DFT results

r2SCAN+U gives MnNbO4 [No. 12] a quadrupole coupling size (Nb) of 16.9 MHz and a highest NQR line (Nb) of 2.81 MHz.
r²SCAN gives BaGa2Sn2Sr2 [No. 71] a permittivity at 633 nm (ε1) of 10 and a permittivity at 633 nm (ε2) of 15.
r²SCAN predicts that In2Zn [No. 140] has a resistivity times mean free path along worst axis of 8.74 ×10⁻¹⁶ Ω m².
r²SCAN gives hexagonal close-packed rhenium a resistivity times mean free path along worst axis of 6.98 ×10⁻¹⁶ Ω m².
r²SCAN gives B2GeNi5 [No. 140] a quadrupole coupling size (B) of 0.174 MHz and a highest NQR line (B) of 0.096 MHz.
r²SCAN predicts that MoNiTi3 [No. 63] has a unscreened plasma energy of free electrons of 2.93 eV, a least unscreened plasma energy over polarisations of 2.01 eV, a lowest plasmon of 10.38 eV, a plasmonic quality −ε1/ε2 at 633 nm of 0.11, a sunlight absorbed by an opaque piece of 36 % and a daylight through a 10 nm film of 15 %.
r2SCAN+U predicts that AcMnO6Te [No. 9] has an energy above hull of 0.0 meV/atom, a density of 6.57 g/cm³ and a formation energy with spin-orbit coupling of -2.287 eV/atom.
r²SCAN gives BeF4LiRb [No. 173] a volume of 14.3 Å³/atom.
r²SCAN predicts that BaIn2PdZn [No. 129] has a field gradient Vzz (Ba) of 4.90 ×10²¹ V/m², a field gradient's asymmetry (Ba) of 0.00, a quadrupole coupling size (Ba) of 28.0 MHz, a highest NQR line (Ba) of 14.0 MHz, a field gradient Vzz (Pd) of -3.22 ×10²¹ V/m² and a field gradient's asymmetry (Pd) of 0.00.
r²SCAN predicts that CeOsSi [No. 129] has an absorption of a small sphere in water (400 to 700 nm) of 14 μm²/μm³ and an absorption of a small sphere in water (700 to 1350 nm) of 5.9 μm²/μm³.
r²SCAN predicts that VNi9Ge2 [P4/mmm] has a reflectance (450 nm) of 62 %, a reflectance (550 nm) of 68 %, a reflectance (633 nm) of 67 % and a reflectance (650 nm) of 68 %.
r²SCAN gives As2BaPd2Y [No. 164] a wavelength (dip in reflectance) of 420 nm and a reflectance (dip in reflectance) of 25 %.
r²SCAN gives AsCa2PPt6 [No. 59] an electrons per atom (filled shells, P 3p) of 3.6 and a band centre from the Fermi level (filled shells, P 3p) of -5.44 eV.
r²SCAN predicts that KAgF5 [C2/m] has an interband ε2 (0.5 eV) of 0.00, an interband ε2 (0.75 eV) of 0.00, an interband ε2 (1 eV) of 0.01, an interband ε2 (1.25 eV) of 0.08, an interband ε2 (1.5 eV) of 0.22 and an interband ε2 (2 eV) of 0.33.
r2SCAN+U+rVV10 predicts that Cl12CrMn2Rb6 [No. 139] has a volume of 28.7 Å³/atom.
r²SCAN gives AlNi5Zn2 [No. 139] a mean Bader charge (Ni) of -0.48 e, a mean Bader charge (Zn) of 0.23 e and a mean Bader charge (Al) of 1.97 e.